α-cristobalite SiO₂(101) surface with 4.9 single silanol groups per nm², band of the Si-O stretch of OH bonded to Si (mixed with the motion of the slab's own bonds; the lower in wavenumber of 2 such; 2 modes per cell) at the reacting site after the step O-SiMe3* + SiCl4 → O-SiCl3* + SiMe3Cl (earlier: SiMe3(NMe2) binds at O-H and loses NMe2 as HNMe2), supercell cross-section 1.6 nm²; HSE06-D3(BJ) (remark: not checked against measurements; the product may have lower forms); per-cell infrared absorption intensity for light polarized normal to the surface: 67 km/mol
(0001) face of beta-Si₃N₄ carrying 6.0 NH₂ sites and 6.0 NH sites per nm², band of the C-C stretch of CH bonded to two C and Ru (mixed with the skeletal bend at CH bonded to two C and Ru; C-C stretch of CH2 bonded to two C; the lower in wavenumber of 2 such; one mode per cell) at the reacting site after the step Ru(chd)(CO)3 → Ru(chd)(CO)2* + CO (chd = 1,3-cyclohexadiene), supercell cross-section 1.5 nm²; GGA-PBEsol (remark: not checked against measurements; the product may have lower forms); per-cell infrared absorption intensity for light polarized normal to the surface: 0.2 km/mol
clean Ru(0001) surface, band of the C-C stretch of CH3 bonded to C (mixed with the rock of CH3 bonded to C; the higher in wavenumber of 2 such; one mode per cell) at the reacting site after the step AlMe2(OiPr) → AlMe(OiPr)* + Me*, supercell cross-section 1.0 nm²; GGA-PBEsol (remark: not checked against measurements; the product may have lower forms); per-cell infrared absorption intensity for light polarized normal to the surface: 0.0 km/mol
bare silicon (001) surface with a 2×1 reconstruction, band of the wag of SnH2 bonded to Ge (one mode per cell) at the reacting site after the step SnH4(g) → SnH3* + H* (at neighbouring atoms of two dimers in one row (bare Si and bare Ge)), supercell cross-section 2.4 nm²; GGA-PBEsol (remark: not checked against measurements; the product may have lower forms; rough, from few k-points); total in-plane IR intensity per cell (both components added): 2100 km/mol
bare Mo(110), band of the rock of CH3 bonded to O (2 modes per cell) at the reacting site before the step OMe* → O* + CH3* (earlier: OMe is adsorbed alone), 1.1 nm² cell; GGA-PBEsol (remark: not checked against measurements); per-cell infrared absorption intensity for light polarized normal to the surface: 0.1 km/mol
hydroxylated m-HfO₂(001) with 7.6 bridging OH/nm², band of the antisymmetric Hf-O stretch of OH bonded to three Hf (mixed with the antisymmetric Hf-O stretch of OH bonded to two Hf; one mode per cell) at the reacting site after the step O-H* + HfCl4 → O-HfCl3* + HCl, supercell cross-section 1.1 nm²; GGA-PBEsol (remark: not checked against measurements; the product may have lower forms; less sure, as it couples to atoms that were held); per-cell infrared absorption intensity for light polarized normal to the surface: 14 km/mol
a-InGaZnO₄ terminated by OH at an areal density of 6.9 nm⁻², band of the antisymmetric W-F stretch of F bonded to W (one mode per cell) at the reacting site before the step O-H* + O-WF5* → (O)2WF4* + HF (earlier: WF6 binds at O-H and loses F as HF), supercell cross-section 1.2 nm²; r2SCAN+rVV10 (remark: not checked against measurements; one small patch, and a learned potential made the glass); per-cell infrared absorption intensity for light polarized normal to the surface: 6.6 km/mol
hydroxyl-covered (0001) face of alpha-Al₂O₃ with 15.3 bridged OH groups/nm², band of the rock of CH3 bonded to Si (4 modes per cell) at the reacting site after the step O-H* + SiMe2(NMe2)2 → O-SiMe2(NMe2)* + HNMe2, supercell cross-section 1.4 nm²; rev-vdW-DF2 (remark: not checked against measurements; the product may have lower forms); per-cell infrared absorption intensity for light polarized normal to the surface: 12 km/mol
Si₀.₅Ge₀.₅(100) surface with OH on the dimer Si and H on the dimer Ge, in a zigzag pattern along each row, band of the O-H stretch of OH bonded to Si (3 modes per cell) at the reacting site before the step O-H* + HfCl4 → O-HfCl3* + HCl, supercell cross-section 1.2 nm²; GGA-PBEsol (remark: not checked against measurements; one random arrangement of the alloy); per-cell infrared absorption intensity for light polarized normal to the surface: 42 km/mol